Calculated properties

Calculations on Ra$_2$PbF$_6$ [Immm] with r2SCAN shifted to the HSE06 gap with spin–orbit coupling yield a long-wavelength refractive index of 1.63, a high-frequency dielectric constant of 2.65, an optical constant n at 589 nm of 1.65, a zero-frequency electronic birefringence Δn(0) of 0.002, an optical birefringence at 589 nm of 0.002 and an Abbe value of 49.

With r2SCAN+rVV10 shifted to the HSE06 gap, we obtain for Rb2Y2NpSe6 [C2/m] a long-wavelength refractive index of 2.21, a high-frequency dielectric constant of 4.90, an optical constant n at 589 nm of 2.35, a zero-frequency electronic birefringence Δn(0) of 0.174, an optical birefringence at 589 nm of 0.244 and an absorption threshold for vertical transitions at α = 1 μm⁻¹ of 2.76 eV.